Relaxed structures from a DFT study of the gas-phase oxidative addition Rh(CH2CHCH2)(CO) + HF → RhH(CH2CHCH2)F(CO)

They can include metastable forms and fragments. Learned potentials proposed many of the starting structures.

A free molecule (4 C, 1 F, 6 H, 1 O and 1 Rh atoms, singlet), relaxed in ωB97X-D3(BJ):
13
pbc="F F F"
Rh 0.413 0.704 0.116
C -0.707 -1 0.742
H -0.275 -1.779 1.376
H -1.637 -0.56 1.127
C -0.507 -1.078 -0.664
H 0.192 -1.823 -1.06
C -0.872 0.008 -1.479
H -1.766 0.6 -1.242
H -0.534 0.056 -2.516
C 1.309 1.157 1.746
O 1.849 1.385 2.717
F 0.883 2.422 -0.742
H 1.653 -0.091 -0.121

The reactants' complex (4 C, 1 F, 6 H, 1 O and 1 Rh atoms, singlet), relaxed in ωB97X-D3(BJ):
13
pbc="F F F"
Rh 0.211 0.596 0.189
C -0.101 -1.375 0.727
H 0.897 -1.818 0.846
H -0.799 -1.624 1.533
C -0.629 -1.193 -0.591
H -1.712 -1.185 -0.755
C 0.237 -0.696 -1.576
H 1.298 -0.978 -1.567
H -0.165 -0.371 -2.54
C 0.044 1.229 1.937
O -0.099 1.509 3.042
F 0.681 2.659 -0.862
H 0.137 3.247 -0.384
